First-principles data

[PBEsol] rhombohedral Cd2SSe [R-3m], (11-20) slab, t_film = 7.9 Å: EA = 5.1 eV